First-principles data

* gas-phase reaction B(allyl)Me2 → BMe2 + allyl: PBE0-D3(BJ) d_min(B-C) to the leaving ligand in the reactant 1.579 Å, largest B-C separation between the centre and the leaving ligand in the reactant 3.669 Å, summed Wiberg-Mayer bond order to the departing ligand 1.01, reciprocal of the compliance constant of the bond that breaks 340 N/m, q_Bader(LG), reactant (LG = leaving group) -0.67 e, bond snapping energy (electronic, unrelaxed fragments) 446 kJ mol⁻¹